## amorphous InGaZnO4 with a low mass density of 5.53 g cm⁻³, O atom (bonded to 1 In, 1 Ga and 1 Zn; 2.89 Å from the defect) at interstitial H (charge -1; as a hydroxyl; nearest metals Ga at 2.4 Å, Ga at 2.5 Å, Zn at 2.5 Å, Zn at 2.7 Å and In at 2.9 Å)
r2SCAN results
remark: not checked against measurements; a learned potential made the glass; metals trap two of the electrons, and in HSE06 such forms are almost never as stable as charge +1; includes a lasting rearrangement of the glass; without the cell's charged background, about 0.2 eV higher per unit of positive charge; with the core hole its sign may differ
initial-state ΔBE(O 1s) vs. the O mean in the defect-free film: -0.72 eV
O 1s binding energy shift in the initial-state approximation, relative to the same atom without the defect: 0.08 eV